Task: estimate the r2SCAN meta-GGA result for Ca2Pd4AgSb3 (space group P-4m2).
Answer: formation energy per atom -0.7 eV/atom